DFT-HSE06 gives the (110) surface of Y2ZnAl [Fm-3m] (5.0 Å film) a vacuum work function of 3.45 eV.

DFT (LDA) gives Fe-site Ni (Ni(Fe)) in FeB [Cmcm] (1/12 substitution) (remark: doubtful: the result may owe much to the strain of another method's geometry) a net magnetic moment of the simulation cell (spin only) of 17.23 μ_B and a highest spin magnetic moment among all atomic sites of 1.750 μ_B.